the gas-phase protolysis Al(C2H5)2I + HI → Al(C2H5)I2 + C2H6
functional: ωB97M-V//ωB97X-D3(BJ)
remark: this method missed its lab check on activation energies
activation enthalpy at 298 K relative to the separated reactants on the singlet surface: 9.9 kJ/mol

gaseous Ru(dmbd)(CO)2, name: dicarbonyl(2,3-dimethylbutadiene)ruthenium
functional: G0W0@ωB97X-D3(BJ)//ωB97X-D3(BJ)
remark: not checked against measurements
binding energy of occupied level 19, counted from the highest, with levels of like energy grouped: 21.7 eV
binding energy of occupied level 20, counted from the highest, with levels of like energy grouped: 22.9 eV
binding energy of occupied level 21, counted from the highest, with levels of like energy grouped: 24.0 eV
binding energy of occupied level 22, counted from the highest, with levels of like energy grouped: 26.2 eV
binding energy of occupied level 23, counted from the highest, with levels of like energy grouped: 34.0 eV

B diffusion along the Σ19 (116)[1-10] symmetric tilt grain boundary in bcc W
functional: GGA-PBEsol
remark: the same calculation in r2SCAN missed its lab check
interstitial B migration energy along [1$\bar{1}$0]: 1.51 eV

α-quartz SiO$_2$ in P3$_2$21, #154, pair made of a C dopant on a Si site and the H interstitial, net spin 0 μB at charge +1 and 1 μB at charge 0, in a metastable form at charge 0
functional: HSE06 + one-dimensional multiphonon theory
remark: one charge is never the lowest (negative U); one vibration describes it poorly; other routes probably dominate; such values missed their lab check badly, and real capture can be far faster
direct multiphonon-emission cross section for conduction-band electron capture at room temperature, q = +1: 9.6e-15 cm²
direct multiphonon-emission cross section for conduction-band electron capture at 150 K, q = +1: 1.8e-14 cm²
direct multiphonon-emission cross section for conduction-band electron capture at 450 K, q = +1: 7.3e-15 cm²
nonradiative electron capture coefficient at room temperature, direct multiphonon emission, for a center initially in charge state +1: 1.6e-07 cm³/s
apparent activation energy for thermally activated electron capture, from σ$_n$(T) near 300 K, capture at charge +1: -0.02 eV

gas-phase formation of ZrH$_3$Cl and BH$_2$Cl from ZrH$_2$Cl$_2$ and BH$_3$ via ligand exchange
functional: PW6B95-D3(BJ)//ωB97X-D3(BJ)
remark: not checked against measurements
298 K reaction enthalpy: 118.8 kJ/mol

Si in Fd-3m, S on Si's site at the perfect 60° dislocation, Burgers vector 1/2⟨110⟩, line along ⟨110⟩, glide plane (111), core structure: glide set, with a 5/7 ring and its core atoms paired along the line, one defect per 15.4 Å of line
functional: HSE06 on r2SCAN geometries
remark: the same calculation in r2SCAN missed its lab check
binding energy to the dislocation (positive = attractive) for a mid-gap Fermi level, charge state 0 at the core and +1 in the bulk: 1.74 eV
segregation energy to the dislocation for charge state 0, sign chosen so that positive means attraction: 2.09 eV

pseudomorphic Si$_{0.5}$Ge$_{0.5}$/Si(001), Ge atom (bonded to 2 Si at 2.38 to 2.40 Å and 2 Ge at 2.42 to 2.45 Å; 3.8 Å from the defect's centre; 2.1 Å into the Si0.5Ge0.5 from the interface) at a Ge vacancy (charge -1; spin moment 1 μB; 4.9 Å into the Si0.5Ge0.5 from the interface) in a stack
functional: PBEsol ΔSCF on HSE06 geometries
remark: atoms' shifts narrowly missed their lab check; one small model of the interface
initial-state (IS) core-level shift ΔE$_{IS}$ of Ge 2p, with the mean binding energy inside the defect-free Si$_{0.5}$Ge$_{0.5}$ taken as zero: -0.21 eV
Ge 2p core-level shift due to final-state screening, measured from the interior average of the Si$_{0.5}$Ge$_{0.5}$ with the defect absent: -0.05 eV

initially bare 4H-SiC(11-20), after adsorbing 29.8 F per nm², reaction F(g) → F(surface), 1.07 nm² cell
functional: RPBE//r2SCAN+rVV10
remark: r2SCAN+rVV10 missed its lab check on metals; a rebuilt layer, which a real surface needn't reach
cumulative average reaction energy up to this coverage, starting from zero: -4.48 eV